Calculated properties

Si(100)-(2×1), with one OH and one H on each dimer, and every OH on the same side of the row, surface Si atom (bonded to 4 Si; 2.8 Å below the surface's top heavy atom; one of 8 alike) / r2SCAN ΔSCF on r2SCAN+rVV10 geometries / core-level Si 2p3/2 binding energy (from the vacuum level, calibrated to one measured line): 103.48 eV / core-level Si 2p3/2 binding-energy shift (relative to the substrate's own line): -0.09 eV / initial-state part of the Si 2p3/2 shift (relative to the substrate's own line): -0.17 eV / final-state (screening) part of the Si 2p3/2 shift (relative to the substrate's own line): 0.08 eV
bare Co(0001), surface Co atom (bonded to 9 Co, and to C and W of the adsorbate; level with the adsorbate-free surface's top heavy atom; one of 2 alike) beside reacted W(CO)6 (split into C5O5W (on Co) and CO (on Co)), coverage 1.19 per nm² / PBEsol ΔSCF on r2SCAN+rVV10 geometries (remark: its lab check passed, but had no case like this; other products may be lower; about the mean of a spin-split line) / core-level Co 2p3/2 binding-energy shift (relative to the substrate's own line): 0.01 eV
zinc atom replacing nickel at the Σ3 [1-10](112) symmetric tilt grain boundary in NiAl of CsCl type, solute at the Ni site with the most free volume, 1 atom per 0.80 nm² / DFT-r2SCAN (remark: not checked against measurements) / segregation energy from a substitutional site in bulk NiAl (negative if bound): -0.08 eV
clean m-HfO2(-111), ligand transfer O* + MoF6 → O-MoF5* + F*, which hands F to a top Hf atom (originally bonded to 6 O), periodic surface cell, 1.31 nm² in area / RPBE//r2SCAN+rVV10 (remark: not checked against measurements) / adsorption energy before reaction (negative if bound): -0.94 eV / reaction energy (from the separated reactants to the product): -1.29 eV / reaction energy (from the separated reactants to the product, at the best site found): -2.15 eV
the gas-phase ligand exchange IrCl3 + Si2H6 → IrHCl2 + SiH3SiH2Cl / r2SCAN-D4//ωB97X-D3(BJ) (remark: not checked against measurements; strong spin-orbit coupling is left out) / reaction enthalpy at 298 K: -101.5 kJ/mol
CH3CH(CH3)OH adsorbed on Mo(110) in the presence of 1.7 preadsorbed ethylbenzene molecules per nm², 1.75 nm² cell, PhEt: ethylbenzene / RPBE//rev-vdW-DF2 (remark: the same calculation in rev-vdW-DF2 missed its lab check on clean surfaces; the search may have missed a lower arrangement of the layer) / adsorption energy (negative if bound): 0.25 eV
Si–Au pair (neutral atoms, isolated), lowest-energy electronic solution found / scalar-relativistic r2SCAN / highest occupied orbital energy (0.6 Å apart): -7.00 eV / highest occupied orbital energy (0.7 Å apart): -6.48 eV / highest occupied orbital energy (0.8 Å apart): -5.84 eV / highest occupied orbital energy (0.9 Å apart): -5.68 eV / highest occupied orbital energy (1 Å apart): -5.64 eV / highest occupied orbital energy (1.1 Å apart): -5.22 eV
aqueous conversion of [Al(C2H6O7P2)(H2O)5]⁺ (octahedral, singlet, ligand bound by 1 phosphoryl O, protonated at alcohol O and phosphoryl O ×2) to [Al(C2H6O7P2)(H2O)4]⁺ (octahedral, singlet, ligand bound by 2 phosphoryl O, protonated at alcohol O and phosphoryl O ×2), balanced by liquid water; ligand, in any protonation state: 1-hydroxyethane-1,1-diphosphonate / ωB97M-V/SMD//B3LYP-D4 with no outer waters (remark: not checked against measurements) / standard Gibbs energy change at 25 °C: -17.1 kJ/mol
bare Si0.5Ge0.5(100), with buckled dimers (p(2×2)), recoil ejection of Si from the surface, kick 25° from the outward normal at a random open azimuth to the Si atom, which has 3 Si-Ge bonds to the surface and lies 0.88 Å below the highest atom, 1.22 nm² cell at 0 K, one trajectory after a recoil of 6.818 eV / r2SCAN molecular dynamics / gain in potential energy (at 9.34 fs): 0.78 eV / gain in potential energy (at 18.02 fs): 1.67 eV / gain in potential energy (at 27.41 fs): 2.41 eV / gain in potential energy (at 37.96 fs): 3.57 eV / gain in potential energy (at 50.81 fs): 4.63 eV / gain in potential energy (at 69.84 fs): 5.31 eV
gas-phase reaction NbCl4(NMe2) → NbCl4 + NMe2 / PBE0-D3(BJ) / Nb-N distance to the leaving ligand in the reactant: 1.894 Å / total Wiberg-Mayer bond order to the leaving ligand: 1.25 / relaxed force constant of the bond that breaks: 414 N/m / Bader charge on the leaving ligand in the reactant: -0.23 e / electronic dissociation energy to unrelaxed fragments: 377 kJ/mol
amorphous Ta2O5 with 4.7 OH per nm², reaction [C6H5N]H* + Ru(EtCp)2 → [C6H5N]Ru(EtCp)* + EtCpH (Ru(EtCp)2 = bis(ethylcyclopentadienyl)ruthenium) at a full inhibitor layer of aniline (bound by aniline + OH* → C6H6N* + H2O; 3.9 per nm²), less one molecule per cell,, 1.27 nm² cell / optB88-vdW//r2SCAN+rVV10 (remark: not checked against measurements; one patch of a glass that a learned potential made; the slab has a lower form) / transition-state energy (relative to the separated reactants): 1.70 eV / reaction energy (from the separated reactants to the adsorbed products): 0.81 eV / reaction energy (from the separated reactants to the separated products): 1.96 eV
the aqueous reaction HCl + Al(OH)2(OAlF(OH)(H2O))(H2O) → AlFCl(OH)(H2O) + Al(OH)3(H2O), undissociated molecules at 1 mol/L in pure water, no explicit solvent / DLPNO-CCSD(T)/CBS//B3LYP-D4 plus ωB97M-V/SMD solvation (remark: checked against only a few measurements) / Gibbs energy of reaction at 25 °C: -0.1 kJ/mol
reaction dmap* + NH3* → Hdmap* + NH2* on Cu(111), Hdmap: 1-dimethylamino-2-propanol, dmap: 1-dimethylamino-2-propoxide / harmonic transition-state theory on rev-vdW-DF2 (remark: this method missed its lab check on barriers) / log10 of the forward rate constant in s⁻¹ (200 °C, per site at unit coverages): 3.1 / log10 of the forward rate constant in s⁻¹ (300 °C, per site at unit coverages): 4.6 / log10 of the forward rate constant in s⁻¹ (400 °C, per site at unit coverages): 5.7 / log10 of the backward rate constant in s⁻¹ (300 °C, per site at unit coverages): 11.6
wurtzite AlN containing 16.7 at.% boron relative to total cations, uniform switching path through layered-hexagonal, (0001) film, ε_biax = -3%, one quasirandom Al40B8N48 cell / DFT-r2SCAN (remark: the same calculation in r2SCAN+rVV10 missed its lab check; real films switch at far lower fields) / intrinsic coercive field from the path's steepest slope (forward): 48.3 MV/cm / intrinsic coercive field from the path's steepest slope (backward): 47.4 MV/cm
beta-Si3N4 (P6_3/m), substitutional Pt impurity at the Si site (PtSi), charge -1, spin 1/2, about C1 symmetry, nucleus: N with 2 Si at 1.71 to 1.72 Å and 1 Pt at 2.04 Å, 2.04 Å from the atom with the most spin / r2SCAN on HSE06 geometries / quadrupole coupling eQVzz/h of ¹⁴N: -3.65 MHz / net spin on the atom (in its Voronoi cell): 0.032 electrons
gaseous SiH3N(C(CH3)(NCH3))(CH3), 10 Pa in N2 diluent (100 Pa) / unimolecular rate theory on r2SCAN-D4//PBE0-D3(BJ) (remark: the same calculation in ωB97M-V missed its lab check on main-group rates; faster routes may be missing) / log10 of an upper bound on the total one-step unimolecular decomposition rate in s⁻¹ (100 °C): -16.6 / log10 of an upper bound on the total one-step unimolecular decomposition rate in s⁻¹ (200 °C): -10.2 / log10 of an upper bound on the total one-step unimolecular decomposition rate in s⁻¹ (300 °C): -6.1 / log10 of an upper bound on the total one-step unimolecular decomposition rate in s⁻¹ (400 °C): -3.1 / temperature at which an upper bound on the total one-step unimolecular decomposition rate reaches 0.01 s⁻¹: 440 °C